First-principles data

Sn2Al3AuCa3 (P-62m, no. 189); r²SCAN; interband imaginary permittivity ε″ at 0.5 eV: 7.8; interband imaginary permittivity ε″ at 0.75 eV: 10; interband imaginary permittivity ε″ at 1 eV: 22; interband imaginary permittivity ε″ at 1.25 eV: 49; interband imaginary permittivity ε″ at 1.5 eV: 36; interband imaginary permittivity ε″ at 2 eV: 31
ordered Mg1.5Zn1.5Au (Cmcm, no. 63); r²SCAN; interband imaginary permittivity ε″ at 0.5 eV: 165; interband imaginary permittivity ε″ at 0.75 eV: 80; interband imaginary permittivity ε″ at 1 eV: 52; interband imaginary permittivity ε″ at 1.25 eV: 34; interband imaginary permittivity ε″ at 1.5 eV: 21; interband imaginary permittivity ε″ at 2 eV: 15
Sr5YS6 (C2/m); r2SCAN+rVV10; interband imaginary permittivity ε″ at 3 eV: 0.08; interband imaginary permittivity ε″ at 5 eV: 3.7
Sn6CuSr (P4/mmm, no. 123); r²SCAN; interband imaginary permittivity ε″ at 0.5 eV: 95; interband imaginary permittivity ε″ at 0.75 eV: 64; interband imaginary permittivity ε″ at 1 eV: 54; interband imaginary permittivity ε″ at 1.25 eV: 46; interband imaginary permittivity ε″ at 1.5 eV: 39; interband imaginary permittivity ε″ at 2 eV: 25
Sr3Pd8Zn (R3m); r²SCAN; interband imaginary permittivity ε″ at 0.5 eV: 39; interband imaginary permittivity ε″ at 0.75 eV: 41; interband imaginary permittivity ε″ at 1 eV: 32; interband imaginary permittivity ε″ at 1.25 eV: 29; interband imaginary permittivity ε″ at 1.5 eV: 30; interband imaginary permittivity ε″ at 2 eV: 16
ordered Nb3W0.5Mo0.5 (Amm2, no. 38); r²SCAN; interband imaginary permittivity ε″ at 3 eV: 20; interband imaginary permittivity ε″ at 5 eV: 22
In2Ba6NF (Fm-3m, no. 225); r2SCAN+rVV10; interband imaginary permittivity ε″ at 3 eV: 5.8; interband imaginary permittivity ε″ at 5 eV: 3.6
Ag2Pd (C2/m, no. 12); r²SCAN; interband imaginary permittivity ε″ at 3 eV: 8.2; interband imaginary permittivity ε″ at 5 eV: 4.0
klockmannite CuSe; r²SCAN; interband imaginary permittivity ε″ at 0.5 eV: 15; interband imaginary permittivity ε″ at 0.75 eV: 8.4; interband imaginary permittivity ε″ at 1 eV: 4.3; interband imaginary permittivity ε″ at 1.25 eV: 4.4; interband imaginary permittivity ε″ at 1.5 eV: 2.8; interband imaginary permittivity ε″ at 2 eV: 7.8
HfZr2Sb2 (P4/mbm); r²SCAN; interband imaginary permittivity ε″ at 3 eV: 13; interband imaginary permittivity ε″ at 5 eV: 12
Zn2PtSrGe (Imm2, no. 44); r²SCAN; interband imaginary permittivity ε″ at 0.5 eV: 47; interband imaginary permittivity ε″ at 0.75 eV: 27; interband imaginary permittivity ε″ at 1 eV: 20; interband imaginary permittivity ε″ at 1.25 eV: 20; interband imaginary permittivity ε″ at 1.5 eV: 18; interband imaginary permittivity ε″ at 2 eV: 10
Al2Ta3TiC2 (P3m1, no. 156); r²SCAN; interband imaginary permittivity ε″ at 0.5 eV: 46; interband imaginary permittivity ε″ at 0.75 eV: 27; interband imaginary permittivity ε″ at 1 eV: 23; interband imaginary permittivity ε″ at 1.25 eV: 22; interband imaginary permittivity ε″ at 1.5 eV: 22; interband imaginary permittivity ε″ at 2 eV: 16
Mo2Ta3Ti (P4/mmm, no. 123); r²SCAN; interband imaginary permittivity ε″ at 3 eV: 18; interband imaginary permittivity ε″ at 5 eV: 16
Ca2Au7Ga2 (C2/m); r²SCAN; interband imaginary permittivity ε″ at 0.5 eV: 85; interband imaginary permittivity ε″ at 0.75 eV: 71; interband imaginary permittivity ε″ at 1 eV: 35; interband imaginary permittivity ε″ at 1.25 eV: 23; interband imaginary permittivity ε″ at 1.5 eV: 16; interband imaginary permittivity ε″ at 2 eV: 11
Ni3Cu2Se8 (C2/m, no. 12); r²SCAN; interband imaginary permittivity ε″ at 3 eV: 8.3; interband imaginary permittivity ε″ at 5 eV: 3.8
Pd4SrSbAs2 (P4/mmm, no. 123); r²SCAN; interband imaginary permittivity ε″ at 3 eV: 7.6; interband imaginary permittivity ε″ at 5 eV: 6.3
AuSbTe (P3m1, no. 156); r2SCAN+rVV10; interband imaginary permittivity ε″ at 3 eV: 6.7; interband imaginary permittivity ε″ at 5 eV: 2.9
GaNi2Fe2 (R-3m, no. 166); r²SCAN; interband imaginary permittivity ε″ at 3 eV: 10; interband imaginary permittivity ε″ at 5 eV: 6.4
Heusler ZnNi2Ge; r²SCAN; interband imaginary permittivity ε″ at 0.5 eV: 6.1; interband imaginary permittivity ε″ at 0.75 eV: 2.6; interband imaginary permittivity ε″ at 1 eV: 2.7; interband imaginary permittivity ε″ at 1.25 eV: 4.5; interband imaginary permittivity ε″ at 1.5 eV: 5.9; interband imaginary permittivity ε″ at 2 eV: 8.8
GaZn6Ag5 (Immm, no. 71); r²SCAN; interband imaginary permittivity ε″ at 3 eV: 9.5; interband imaginary permittivity ε″ at 5 eV: 2.5
SnPd14Ti (P4/mmm, no. 123); r²SCAN; interband imaginary permittivity ε″ at 3 eV: 12; interband imaginary permittivity ε″ at 5 eV: 5.3
Zn2Au4ScY (R-3m, no. 166); r²SCAN; interband imaginary permittivity ε″ at 0.5 eV: 86; interband imaginary permittivity ε″ at 0.75 eV: 40; interband imaginary permittivity ε″ at 1 eV: 22; interband imaginary permittivity ε″ at 1.25 eV: 15; interband imaginary permittivity ε″ at 1.5 eV: 12; interband imaginary permittivity ε″ at 2 eV: 8.8
ZnAu2La3 (Cmmm, no. 65); r²SCAN; interband imaginary permittivity ε″ at 0.5 eV: 56; interband imaginary permittivity ε″ at 0.75 eV: 45; interband imaginary permittivity ε″ at 1 eV: 30; interband imaginary permittivity ε″ at 1.25 eV: 22; interband imaginary permittivity ε″ at 1.5 eV: 19; interband imaginary permittivity ε″ at 2 eV: 19
Pb3CuHf5 (P6_3/mcm, no. 193); r²SCAN; interband imaginary permittivity ε″ at 3 eV: 16; interband imaginary permittivity ε″ at 5 eV: 14